DFT-PBE predicts that GeSi₅ (space group C2/m) ([001] axis strained uniaxially by -1%) has an E_strain of 1.271 meV/atom and a uniaxial stress (+ tensile, − compressive) of -1.954 GPa. DFT (r2SCAN) gives Hg₅SSe₄ (space group R3m) ([0001] axis strained uniaxially by -1%) an E_strain of 0.537 meV/atom and a uniaxial stress (+ tensile, − compressive) of -0.571 GPa.